Computed values

| Compound | Symmetry | System | Theory | Result |
|---|---|---|---|---|
| Ta2WSnTe8 | P3m1 | - | LDA | formation energy per atom -0.14 eV per atom |
| GaPOSeS2 | P1 | - | PBEsol | ε(0) 8.4 |
| Ta2VC2Si | I4mm | - | r2SCAN+SOC | formation energy per atom -0.39 eV per atom |
| LiBaInBi$_2$ | I$\bar{4}$m2 | - | PBEsol+D3(BJ) | near-Fermi-level density of states (DOS, window half-width ≈ 0.2 eV) 0.082 states/eV per atom |
| InGaAl2N4 | C2/m | at 12 GPa | HSE06 | longest N bond length in the first coordination shell 2.201 angstrom; change in cell volume -4.417 % |
| RhNiAl2 | Fm-3m | - | PBEsol | formation energy per atom -0.82 eV per atom |
| NiB$_4$ | R$\bar{3}$m | -1% equibiaxial strain in (0001) | PBEsol | V/N 7.1 A^3/atom |
| Ti3WIn2 | P4/mmm | - | PET-MAD-S 1.6 (machine-learned potential) | single-crystal elastic constant C44 62.41 GPa; isotropic Poisson ratio (VRH) 0.310; longitudinal wave speed c$_L$ in a polycrystal 4.433 km/s; polycrystalline transverse sound velocity 2.326 km/s; θ$_D$ from elastic constants 295.3 K |